| crystal | system | functional | remark | result |
|---|---|---|---|---|
| SrSnO3 perovskite | (001) film, biaxial ε_∥ = +1%, SG Pnma, pc axes a ≤ b | r2SCAN+rVV10 | not checked against measurements | lattice constant a 4.078 Å; lattice constant b 4.078 Å; lattice constant c 4.005 Å; volume per formula unit 66.60 Å³; mean bond angle at the anions that join octahedra 158.1 degrees |
| rutile TiO2 with 1 Ti replaced by Zr in a supercell of 8 formula units | epitaxial (001) film, misfit strain +2%, C2 symmetry, a ≤ b in the ideal rutile setting | r2SCAN+rVV10 | not checked against measurements | lattice constant a 4.718 Å; lattice constant b 4.718 Å; lattice constant c 2.961 Å; volume per formula unit 32.96 Å³; largest deviation of a cell angle from 90° 0.7 degrees |